formation of Si(NH₂)₄ and Si(OH)₄ from Si(NH₂)₃(NHSi(OH)₃) and H₂O in aqueous solution, pure water as a continuum only, non-dissociated solutes at 1 mol/L; PBE0-D3(BJ)/SMD//B3LYP-D4 (remark: checked against only a few measurements); ΔG of reaction (25 °C) -25.2 kJ/mol
nickel (space group Fm3̄m), non-close-packed step running along [112̄] on the (111) surface, no reconstruction, monolayer-high; RPBE on rescaled PBEsol geometries (remark: not checked against measurements; fitted to a few narrow terraces); step-step interaction coefficient A (energy per unit length A/w², terrace width w) 131 meV Å
gaseous MoCp(CO), name: carbonyl(cyclopentadienyl)molybdenum; ωB97M-V//ωB97X-D3(BJ) (remark: a ground state's spin is unsure); electron affinity E(optimized neutral) − E(optimized anion) 0.77 eV
AuSn (space group P6₃/mmc), (101̄0)-oriented surface, NiAs-type structure, 18.9 Å slab, cut between atomic planes 1.26 Å apart, with Sn outermost on both sides, reconstructed in a cell of 4.36 × 11.21 Å, for the Au atom 1.41 Å below the outermost atom; r²SCAN; Bader effective charge Q -0.64 e; d_min(Au-Sn) 2.772 angstrom
amorphous-phase In₂O₃, O atom (bonded to 3 In; 3.07 Å from the defect) at interstitial H (charge +1; as a hydroxyl; nearest metals In at 2.6 Å, In at 2.7 Å, In at 2.7 Å, In at 2.9 Å and In at 2.9 Å); r²SCAN (remark: not checked against measurements; a learned potential made the glass; without the cell's charged background, about 0.2 eV higher per unit of positive charge; with the core hole its sign may differ); initial-state O 1s core-level binding energy shift relative to the O average in the defect-free film -0.23 eV; initial-state ΔBE(O 1s) vs. the same atom without the defect 0.01 eV
amorphous indium gallium zinc oxide with an atomic ratio of In:Ga:Zn = 3:1:2, O atom (bonded to 3 In and 1 Zn; 3.53 Å from the defect) at interstitial H (charge -1; as a hydroxyl; nearest metals Ga at 2.3 Å, In at 2.6 Å, In at 2.8 Å, In at 2.8 Å and Ga at 3.0 Å); HSE06 on r2SCAN geometries (remark: such values missed their lab check; a learned potential made the glass; it may ionize in a larger cell; metals trap two of the electrons, and in HSE06 such forms are almost never as stable as charge +1); ¹⁷O quadrupolar coupling constant C_Q -1.54 MHz
elementary step PtF₆* + B* → PtF₅* + BF* on Pt(111); rev-vdW-DF2 (remark: this method puts whole depositions too far uphill); reaction energy for separately adsorbed reactants and products -2.98 eV
CaF2 (space group Fm-3m), interstitial F next to interstitial H, charge 0, C3v symmetry, local vibrational mode: the 4th highest of 4, mostly of atoms other than the defect's H and F; r²SCAN (remark: may lie within the host's longitudinal optical band); harmonic frequency ω 446 cm⁻¹
amorphous Ga-Zn oxide (Ga:Zn = 1:5), O atom (bonded to 4 Zn; 3.04 Å from the defect) at interstitial H (charge -1; as H on metal; nearest metals Zn at 1.6 Å, Zn at 1.7 Å, Zn at 2.4 Å, Zn at 2.4 Å and Zn at 3.0 Å); r²SCAN (remark: such values missed their lab check; a learned potential made the glass; usually not the lowest form at this charge); ¹⁷O quadrupolar coupling constant C_Q -3.13 MHz; EFG asymmetry parameter η 0.35
wurtzite AlN (space group P63mc), Be on Al's site next to a vacancy of N, in its lowest form at each charge; HSE06 (remark: not checked against measurements); lowest eigenvalue of the elastic dipole tensor in charge state +1, with the Fermi level at the VBM (positive for lattice expansion) -6.7 eV; intermediate principal value of the force dipole tensor (elastic dipole, positive for dilation of the crystal) in the +1 charge state, EF at the valence band top -2.0 eV; largest elastic dipole eigenvalue at charge +1, Fermi energy at the valence-band maximum (positive if the lattice expands) 3.4 eV
gallium nitride, defect pair of Ca incorporated on the Ga sublattice and Si incorporated on the Ga sublattice, total magnetic moment 1 μB for q = +1 and 0 μB for q = 0; DD-r2SCAN (remark: from an extrapolated curve; such barriers missed their lab check, and real ones can be far lower); classical thermal barrier for hole capture from the 1D configuration-coordinate model, starting charge state 0 0.00 eV; non-radiative hole-capture barrier by Marcus theory, starting from charge state 0 0.01 eV
initially bare ZrN(100), after replacing 9.5 N per nm² by 2 O each, 0.84 nm² cell; r2SCAN+rVV10 (remark: a rebuilt layer, which a real surface needn't reach; from a provisional projection; the slab may be too thin); mean ICOHP of the intact Zr–N back bonds before modification, for surface Zr bonded to 1 O of the added atoms -3.21 eV; back-bond strength as mean ICOHP after modification, intact Zr–N bonds of surface Zr bonded to 1 added O -3.37 eV
dissociation step *CH₂NH₂ → *CH₂ + *NH₂ on the (110) facet of RuAl terminated by both Al and Ru; rev-vdW-DF2 (remark: further bonds break past the saddle); C–N distance in the transition state, breaking bond 2.09 angstrom; magnitude of the imaginary frequency at the transition state in the rigid-slab approximation 374 cm⁻¹; q_Bader(ads) at the TS -0.83 e; ZPE correction to the forward barrier -0.21 eV
CH₃CC(ads) → CH₂CC(ads) + H(ads) on Al-terminated NiAl(100); harmonic transition-state theory on rev-vdW-DF2 (remark: this method missed its lab check on barriers); lg(k_fwd/s⁻¹) at 200 °C 1.1; lg(k_fwd/s⁻¹) at 300 °C 3.1; lg(k_fwd/s⁻¹) at 400 °C 4.5; log10 of the reverse rate coefficient in s⁻¹ per surface site at 300 °C, for unit coverages of the reacting species 0.3
β-silicon nitride, defect pair of Hf incorporated on the Si sublattice and Si on the N site, charge -2, spin 1/2, on the N site with 3 Si at a mean 1.74 Å, about C1 symmetry, nucleus: Si with 3 N at 1.75 to 1.87 Å and 1 Si at 2.46 Å, 2.46 Å from the atom with the most spin; HSE06 (remark: the isotropic part lacks core polarization); smallest-magnitude principal value of the ²⁹Si hyperfine tensor 6.78 MHz; intermediate-magnitude principal value of the ²⁹Si hyperfine tensor 9.17 MHz; silicon-29 hyperfine interaction along the principal axis of strongest coupling 10.2 MHz
the gas-phase ligand exchange TaI5 + BCl3 → TaClI4 + BCl2I; PW6B95-D3(BJ)//ωB97X-D3(BJ) (remark: not checked against measurements); H(TS) − ΣH(isolated starting reactants) at 298 K for step 2 of 2 on the singlet path 8.9 kJ/mol
ordered Hf₀.₅Zr₀.₅O₂ (space group Pc), defect pair of C incorporated on the O sublattice and C incorporated on the O sublattice, polar orthorhombic phase, Hf and Zr in alternate (001) planes, charge +1, spin 1/2, on the O site with 2 Hf and 2 Zr at a mean 2.19 Å and the O site with 2 Hf and 2 Zr at a mean 2.19 Å, about C1 symmetry, nucleus: Zr with 5 O at 2.04 to 2.25 Å and 2 C at 2.24 to 2.27 Å, 2.24 Å from the atom with the most spin; PBEsol on HSE06 geometries (remark: this charge is never the stable one); net spin within the atom's Voronoi cell 0.140 electrons
rocksalt-structured AlN with substitutional Y at a cation fraction of 16.7%, fully relaxed Al₄₀Y₈N₄₈ supercell, one special quasi-random structure; LDA (remark: the same calculation in r2SCAN+rVV10 missed its lab check); energy difference from the wurtzite phase, E − E_wurtzite 223.8 meV per formula unit
heavily doped InGaZnO₄ (R3m) in which 1.4×10²¹ rhenium atoms per cm³ replace 11.1% of the zinc atoms, crystal with Ga and Zn in separate layers, ordered array of neutral dopants, lattice fixed at undoped r2SCAN, site symmetry 1, no SOC; TASK on r2SCAN geometries (remark: not checked against measurements; another form is close in energy, and other methods may prefer it); supercell magnetic moment per dopant atom 3.98 Bohr magnetons; site-projected magnetic moment of Re 3.13 Bohr magnetons; mag. moment on the atoms bonded to Re 0.28 Bohr magnetons
pristine Ir(111), ordered monolayer of the thiol C12H23F3S (R-SH → RS* + ½ H2, R = 12,12,12-trifluorododecyl), coverage 4.49 molecules nm⁻², 2 per surface cell; rev-vdW-DF2 (remark: this kind of calculation missed its lab check); adlayer thickness from the outermost atom of the uncoated surface to that of the adsorbates, disregarding hydrogen 14.9 angstrom
MoP (space group P-6m2), Os on P's site; r²SCAN (remark: not checked against measurements); Os impurity formation energy, referenced to bulk Os and bulk P 5.04 eV
AbbA BccB → AbbA CaaC sliding transition in GaSe-type In₂SeTe bilayers with Te faces at the interface (Se-In-In-Te below, Te-In-In-Se above), sites labeled bottom to top, uppercase for anions and lowercase for cations; r2SCAN+rVV10 (remark: not checked against measurements); unit-cell parameter frozen at the single-layer value 4.154 angstrom; magnitude of the electrostatic potential step across a lone GaSe-type In2SeTe layer on this lattice 0.290 V; electrostatic potential step change (top − bottom, in vacuum) 55.4 mV; switchable 2D sheet polarization (half the size of the change in dipole per area normal to the plane) 0.245 pC/m; interlayer binding energy Eb 14.64 meV Å⁻²; sliding barrier ΔE 18.95 meV per unit cell
halite-structured AlN with a cation-site Si occupancy of 2.08% and an anion-site C occupancy of 2.08%, fully relaxed Al₄₇SiCN₄₇ supercell, one special quasi-random structure; LDA (remark: the same calculation in r2SCAN+rVV10 missed its lab check); energy difference from the wurtzite phase, E − E_wurtzite 218.6 meV per formula unit
the aqueous cleavage of the Si-N bond of Si(NH2)3-NH2 (a cluster model of silicon nitride) by HF2⁻, 2 further explicit waters, etchant at 1 mol/L, an alternative to the lowest path found, associative path; ωB97M-V/C-PCM//B3LYP-D4 (remark: this method missed its lab check; ωB97M-V's Si-N barriers are far below those from measured etch rates); Gibbs free energy of activation ΔG‡ at 25 °C for the greatest climb from the reactants or any previously reached minimum 60.2 kJ/mol
reaction NbF₅* → NbF₄* + F* on Si-terminated NbSi₂(101̄2) precovered with 6.5 CH₃ per nm², slab cell with a surface area of 1.53 nm²; optB88-vdW//rev-vdW-DF2 (remark: the same calculation in rev-vdW-DF2 missed its lab check on clean surfaces' barriers; the surface itself rearranges; the layer rearranges into a higher form than its reference, and a lower one may exist; may include a further rebuilding of the surface; only an estimate, as no saddle converged; it binds differently on the clean surface); ΔΔE_TS (covered − clean, each vs. gas phase) 1.13 eV
F-terminated amorphous HfO₂ (6.7 F nm⁻²), N atom (bonded to 2 C and Si, and to Hf of the surface; one of 2 alike) of intact adsorbed SiMe2(NMe2)2, θ = 0.84 nm⁻²; PBEsol ΔSCF on r2SCAN+rVV10 geometries (remark: its lab check passed, but had no case like this; one small patch, and a learned potential made the glass; the surface is metastable, as it has a lower form); binding energy Eb of the nitrogen 1s level with respect to the vacuum level of the surface without adsorbates (calibrated to one measured line) 405.33 eV
a single Y adatom on bare tetragonal W2N(001), of the β-Mo2N type; r2SCAN+rVV10 (remark: this method missed its lab check on barriers; the slab's magnetism may be an artefact; the surface is metastable, as it has a lower form); surface migration energy by the hopping mechanism, easiest direction 0.958 eV
α-quartz SiO2 (space group P3221), Zr on Si's site next to interstitial K, in its lowest form at each charge; DD-r2SCAN (remark: depends on the cell's size; not checked against measurements); V_rel (q = +1, EF = VBM) 50.5 Å³; charge-state +1 relaxation volume, Fermi level pinned to the conduction band edge 71.1 Å³; formation energy shift per percent of tensile biaxial (001) strain, q = +1, at EF = EV -222 meV/%; strain sensitivity of the defect formation energy under [100] uniaxial tensile stress, signed minimum over orientations (q = +1, Fermi level at VBM) -138 meV/%; max ∂E_form/∂ε for [100] uniaxial stress, tension positive, maximum taken over orientations, charge state q = +1, εF = VBM -10 meV/%
ScBr₃* → ScBr₂* + Br* on Sc-precovered Al/Sc-terminated Al₃Sc(111) (10.3 Sc/nm²), slab cell with a surface area of 1.16 nm²; r2SCAN+rVV10//rev-vdW-DF2 (remark: the same calculation in rev-vdW-DF2 missed its lab check on clean surfaces' barriers); transition-state energy relative to the gas-phase reactant -4.22 eV; ΔΔE_TS (covered − clean, each vs. gas phase) -1.73 eV
vitreous MgAl₂O₄, one Ar atom, site of lowest insertion energy in one supercell, nearest atom of the unperturbed glass 2.42 Å from its center, tightest contact Ar–O 2.67 Å, thermal motion neglected; r2SCAN+rVV10 (remark: a learned potential made the glass; bonds of the glass change); Bader charge on Ar -0.06 e; maximum atomic displacement of the glass 0.56 angstrom; strain energy of the glass network 0.38 eV
monoclinic zirconia, defect pair of Ge incorporated on the Zr sublattice and Hf incorporated on the Zr sublattice, charge +1, spin 1/2, about C1 symmetry, nucleus: Zr with 7 O at 2.03 to 2.22 Å, 2.22 Å from the atom with the most spin; DD-PBE0 on HSE06 geometries (remark: the isotropic part lacks core polarization); Zr-91 spin-dipolar hyperfine constant A_dip (A∥ = A_iso + 2A_dip) -0.53 MHz
IrCl adsorbed on Al/Ir-terminated IrAl(110) precovered with 6.8 Al(CH3) per nm², 1.02 nm² cell; rev-vdW-DF2; net Bader charge of the adsorbate -2.87 e; work function change upon adsorption, ΔΦ 1.02 eV; highest harmonic wavenumber of the adsorbate 293 cm⁻¹